First-principles data

CaLuSe2 (R-3m, No. 166) / r2SCAN+SOC / cell volume per atom 23.7 Å³/atom
Cd4LaY (F-43m, No. 216) / HSE06 hybrid DFT / lowest q = 0 optical phonon frequency ν_opt (minus sign if imaginary) 60.56 1/cm